Simulation summary

K2MgCl4 in I4/mmm, (100) slab, 7.4 Å slab; PBEsol; EA 1.8 eV
Cd2SSe in P3m1, (11-20) slab, 8.6 Å slab; PBE; EA 4.3 eV
InGaPAs in R3m, (11-20) surface, 6.2 Å film; PBEsol; EA 4.5 eV
K4ZnP2 in R-3m, (11-20) surface, 8.4 Å film; PBE; EA 1.8 eV
BaMg2Sb2 in P-3m1, (10-11) slab, 14.9 Å slab; HSE06+D3(BJ); EA 3.6 eV
Ga2BAs3 in P3m1, (11-20) slab, 7.7 Å slab; PBE+D3(BJ); EA 4.2 eV
Ge, (110) slab, 10.2 Å thick hydrogen-passivated film; AM05; EA 3.5 eV
Ge2STe in Cm, (010) surface, 8.0 Å film; TPSS; EA 4.0 eV
SnSSe in P21/m, ultrathin sheet, 1L; HSE06; EA 5.0 eV
Mg3SSe2 in P3m1, (11-20) slab, 8.3 Å slab; HSE06@PBE; EA 3.1 eV
ZnTiO3 in Pna21, (010) surface, 10.2 Å film; HSE06; EA 3.5 eV
MoSeTe in P63mc, ultrathin sheet, 1L; LDA (remark: doubtful); EA 4.4 eV
perovskite LaLuO3, (001) slab, 11.6 Å slab; PBE+D3(BJ); EA 1.5 eV
GeO2, film, in (001) orientation,, about 11 Å thick, with selenium in place of the outermost oxygen; PBE0@PBE; EA 4.4 eV
ZnSnO3 in C2/m, (100) slab, 18.9 Å slab; HSE06@PBE; EA 5.3 eV
HfO2 in Pbca, (001) slab, 10.1 Å slab; HSE06@PBE; EA 3.3 eV [experimental value: HfO2 (phase not stated): electron affinity 2.5 eV]
HInO2 in Pmn21, (100) slab, 8.3 Å slab; PBE0@PBE; EA 4.0 eV
Al3InP2Sb2 in Cm, (010) slab, 10.6 Å slab; PBEsol; EA 4.2 eV
Sc3SbTe6, sheet; PBE; EA 4.9 eV
rock-salt MgSe in Fm-3m, (001) surface, 13.6 Å film; HSE06@PBE; EA 3.1 eV
SnGe4Si in Imm2, (100) slab, 8.2 Å thick hydrogen-passivated film; PBE; EA 3.7 eV
beta-Ge3N4, (0001) slab, 7.7 Å slab; HSE06@PBE; EA 4.7 eV
Sc3AlN4 in R-3m, (11-20) surface, 7.8 Å film; HSEsol (remark: doubtful: the step to a band edge, which was taken from another method's bands, may not hold here); EA 2.7 eV
Sb2S2BrI in Pmn21, sheet, 2 layers; PBEsol+D3; EA 4.1 eV
In4GaP4As in Cm, (010) slab, 6.2 Å slab; PBEsol; EA 4.7 eV
InAl2As3 in P3m1, (11-20) slab, 8.2 Å slab; HSE06@PBE; EA 3.8 eV
zinc-blende CdS in F-43m, (110) surface, 8.4 Å film; HSE06@PBE; EA 4.2 eV [experimental value: CdS (P63mc): electron affinity 4.5 eV (approximate value)]
wurtzite HgTe in P63mc, (10-10) slab, 12.0 Å slab; revPBE; EA 4.3 eV [experimental value: HgTe (F-43m): electron affinity 5.5 eV]
AlB2N3 in I-4m2, (100) surface, 8.1 Å film; PW91; EA 4.0 eV
BiSbTe3, ultrathin sheet; PBE; EA 4.4 eV
Hf2ZrSe3S2Te, sheet; LDA; EA 5.3 eV
Sb2S3 in C2/m, ultrathin sheet, 1L; PBE+D3(BJ); EA 4.7 eV